Simulation summary

Mg3ZnO4 in Cmmm, no. 65 was studied in DFT-r2SCAN (remark: without LO-TO splitting), where its top zone-centre optical mode equals 578 cm⁻¹.

titanium(IV) sulfate in R3, no. 146 was studied in DFT-r2SCAN (remark: without LO-TO splitting), where its top zone-centre optical mode equals 1384 cm⁻¹.

L12 ZrIr3 was studied in DFT-r2SCAN (remark: without LO-TO splitting), where its top zone-centre optical mode equals 206 cm⁻¹.

SrV2O(PO4)2 in Pnma, no. 62 was studied in r2SCAN+U (remark: without LO-TO splitting), where its top zone-centre optical mode equals 1214 cm⁻¹.

Ba2MnScTe5 in Cmc21, no. 36 was studied in r2SCAN+rVV10 (remark: without LO-TO splitting), where its top zone-centre optical mode equals 224 cm⁻¹.

Within r2SCAN+U, Mn2ZrO6 in C2/m, no. 12 (remark: has imaginary modes; without LO-TO splitting) is found to have a top zone-centre optical mode of 773 cm⁻¹.

Within DFT-r2SCAN, Tb2FeC4 in Ibam, no. 72 (remark: without LO-TO splitting) is found to have a top zone-centre optical mode of 1332 cm⁻¹.

Within DFT-r2SCAN, InTa2F11 in Ibam, no. 72 (remark: has imaginary modes; without LO-TO splitting) is found to have a top zone-centre optical mode of 700 cm⁻¹.

Within r2SCAN+rVV10, Cs5Nb2S4Cl9 in Immm, no. 71 (remark: without LO-TO splitting) is found to have a top zone-centre optical mode of 601 cm⁻¹.

Measurements on HfO2 (monoclinic, P21/c) find a highest zone-centre phonon of 774 cm⁻¹ (highest Raman-active mode, Raman spectroscopy). cubic HfO2 in Fm-3m was studied in DFT-r2SCAN (remark: without LO-TO splitting), where its top zone-centre optical mode equals 593 cm⁻¹.

Zr2Al4C5 in R-3m, no. 166 was studied in DFT-r2SCAN (remark: without LO-TO splitting), where its top zone-centre optical mode equals 812 cm⁻¹.

MnSc2CrO6 in P21/c, no. 14 was studied in r2SCAN+U (remark: without LO-TO splitting), where its top zone-centre optical mode equals 684 cm⁻¹.

cubic manganese hexafluorozirconate was studied in r2SCAN+U (remark: has imaginary modes; without LO-TO splitting), where its top zone-centre optical mode equals 642 cm⁻¹.

Within DFT-r2SCAN, cesium hexatantalate in I4/m, no. 87 (remark: without LO-TO splitting) is found to have a top zone-centre optical mode of 849 cm⁻¹.

Within DFT-r2SCAN, BiSc2MoO8 in Cmmm, no. 65 (remark: has imaginary modes; without LO-TO splitting) is found to have a top zone-centre optical mode of 786 cm⁻¹.

Within DFT-r2SCAN, CuRhSiS4 in Imma (remark: without LO-TO splitting) is found to have a top zone-centre optical mode of 462 cm⁻¹.

Within r2SCAN+rVV10, Ca4AsNTe in Cmcm, no. 63 (remark: without LO-TO splitting) is found to have a top zone-centre optical mode of 498 cm⁻¹.

Within PBEsol+U, scheelite-type potassium perruthenate (remark: without LO-TO splitting) is found to have a top zone-centre optical mode of 889 cm⁻¹.

Within DFT-r2SCAN, Rb2Pb(SeO4)2 in R-3m, no. 166 (remark: has imaginary modes; without LO-TO splitting) is found to have a top zone-centre optical mode of 904 cm⁻¹.

LaYCrN4 in P21/m was studied in DFT-r2SCAN (remark: has imaginary modes; without LO-TO splitting), where its top zone-centre optical mode equals 908 cm⁻¹.

Ca2ZnF6 in P21/c was studied in DFT-r2SCAN (remark: without LO-TO splitting), where its top zone-centre optical mode equals 461 cm⁻¹.

barium monogermanide in Cmcm, no. 63 was studied in DFT-r2SCAN (remark: without LO-TO splitting), where its top zone-centre optical mode equals 187 cm⁻¹.

Within r2SCAN+rVV10, FeN2F2 in C2/m, no. 12 (remark: without LO-TO splitting) is found to have a top zone-centre optical mode of 2378 cm⁻¹.

Within r2SCAN+rVV10, DyAl3Cl12 in P3112, no. 151 (remark: without LO-TO splitting) is found to have a top zone-centre optical mode of 585 cm⁻¹.